{"formula": "TiSi", "sg": "Cmcm, #63", "xc": "r2SCAN meta-GGA", "D_calc [g/cc]": 4.27, "energy relative to competing phases [meV per atom]": -40, "cohesive energy per atom [eV/atom]": 5.47, "N(EF) [per eV per atom]": 0.31, "measured": "TiSi (FeB type, Pnma): density = 4.34 g/cm³"}
{"formula": "Ti4RuO10", "sg": "P42/mnm, #136", "xc": "r2SCAN meta-GGA", "D_calc [g/cc]": 4.78, "energy relative to competing phases [meV per atom]": 40, "cohesive energy per atom [eV/atom]": 6.42}
{"formula": "LaP3N6", "sg": "Pa-3, #205", "xc": "r2SCAN meta-GGA", "D_calc [g/cc]": 4.10, "energy relative to competing phases [meV per atom]": 13, "cohesive energy per atom [eV/atom]": 5.19}
{"formula": "CsAg2AsSeS3", "sg": "P1, #1", "xc": "r2SCAN+rVV10", "D_calc [g/cc]": 4.80, "cohesive energy per atom [eV/atom]": 3.21}
{"formula": "LiScSe2", "sg": "R-3m", "xc": "r2SCAN+rVV10", "D_calc [g/cc]": 4.28, "energy relative to competing phases [meV per atom]": -71, "cohesive energy per atom [eV/atom]": 4.64}
{"formula": "Ni26Rh2Pd6Pt43Zn", "sg": "P3, #143", "xc": "r2SCAN meta-GGA", "D_calc [g/cc]": 16.45, "energy relative to competing phases [meV per atom]": 7, "cohesive energy per atom [eV/atom]": 5.28, "N(EF) [per eV per atom]": 0.49}
{"formula": "TiSeS", "sg": "P-3m1, #164", "xc": "r2SCAN+D4", "D_calc [g/cc]": 4.19, "N(EF) [per eV per atom]": 0.11}
{"formula": "Mg3SiTe", "sg": "P63mc", "xc": "r2SCAN+rVV10", "D_calc [g/cc]": 2.95, "energy relative to competing phases [meV per atom]": 37, "cohesive energy per atom [eV/atom]": 3.05}